DFT results

r2SCAN+rVV10 with HSE06 band edges run on Sn3CdCs2Se8 in P2_12_12_1, orthorhombic, N on the Se site, on the 4a site, fractional coordinates 0.02, 0.11, 0.74 (remark: further charges may be stable) finished: emission linewidth at 300 K for electron capture by the 0 charge state = 0.39 eV
r2SCAN with HSE06 band edges run on tin disulfide in Fd-3m, cubic, Al on the Sn site finished: emission linewidth at 300 K for electron capture by the 0 charge state = 0.47 eV
r2SCAN with HSE06 band edges run on AGGS in I-4, tetragonal, Sb on the Ge site finished: emission FWHM at 300 K for hole capture in charge state -1 = 0.38 eV
r2SCAN with HSE06 band edges run on barium zinc pyrophosphate in P-1, triclinic, Zn monovacancy finished: emission linewidth at 300 K for electron capture by the -1 charge state = 0.82 eV
r2SCAN+rVV10 with HSE06 band edges run on K3PaSn2S6 in C2/m, Pa on Sn's site (remark: further charges may be stable) finished: emission FWHM at 300 K for hole capture in charge state 0 = 0.31 eV
hybrid DFT (HSE06) run on calcium fluoride in Fm-3m, cubic, Ca monovacancy finished: emission linewidth at 300 K for electron capture by the -1 charge state = 1.17 eV
r2SCAN with HSE06 band edges run on barium zincate in P3_121, trigonal, O monovacancy (remark: further charges may be stable) finished: emission FWHM at 300 K for hole capture in charge state +1 = 0.58 eV
r2SCAN+rVV10 with HSE06 band edges run on MgCd2ZnSe4 in I-4, Zn vacancy (remark: further charges may be stable) finished: emission linewidth at 300 K for electron capture by the -1 charge state = 0.39 eV
r2SCAN with HSE06 band edges run on sodium silicide in C2/c, monoclinic, Si monovacancy, 8f site, fractional coordinates 0.06, 0.2, 0.69 finished: emission linewidth at 300 K for electron capture by the +1 charge state = 0.32 eV
r2SCAN+rVV10 with HSE06 band edges run on GaSe2 in P1, triclinic, Sb on the Se site, on the 1a site, fractional coordinates 0.4, 0.49, 0.43 finished: emission FWHM at 300 K for hole capture in charge state -1 = 0.33 eV
r2SCAN with HSE06 band edges run on Ba2Si3O8 in P21, Al on Si's site, site 2a at 0.47 0.53 0.81 finished: emission linewidth at 300 K for electron capture by the 0 charge state = 0.65 eV
r2SCAN with HSE06 band edges run on BaHfN2 in P4/nmm, N vacancy, site 2c at 0.25 0.25 0.68 (remark: further charges may be stable) finished: emission linewidth at 300 K for electron capture by the +2 charge state = 0.37 eV